| Compound | Space group | System | Method | Remark | Result |
|---|---|---|---|---|---|
| C adatom on Zn(0001) | - | - | RPBE | not checked against measurements; the adatom is partly embedded, or the surface buckles under it | adsorption energy from the free atom (negative if bound) -4.319 eV |
| monoclinic ZrO2 | P21/c | Ga on Zr's site next to Nb on Zr's site, charge 0, atom: O with 1 Ga at 2.02 Å, 1 Nb at 2.05 Å and 1 Zr at 2.13 Å, 2.0 Å from the defect | PBEsol ΔSCF on r2SCAN geometries | such values missed their lab check | core-level O 1s binding-energy shift (relative to the same site in the perfect crystal) 0.05 eV; core-level O 1s binding-energy shift (relative to the mean over O's sites in the perfect crystal) -0.17 eV |
| Dy2O3 | Ia-3 | As on O's site | HSE | a charge may not be stable; an unsure finite-size correction; the carriers may be the host's own; the host's gap may be too narrow; not checked against measurements; 4f levels left out | transition level above valence band (+7/+5) 0.20 eV; transition level below conduction band (+7/+5) 5.26 eV |
| CH3CH(CH3)OH* → CH3CH(CH2)OH* + H* on Ru(0001) already carrying 5.9 × 10¹⁴ CH3/cm² | - | 1.02 nm² surface supercell | r2SCAN+rVV10//rev-vdW-DF2 | the same calculation in rev-vdW-DF2 missed its lab check on clean surfaces' barriers | activation barrier from the adsorbed reactant 0.90 eV; energy of the transition state less that on the clean surface, both relative to the gas 0.73 eV |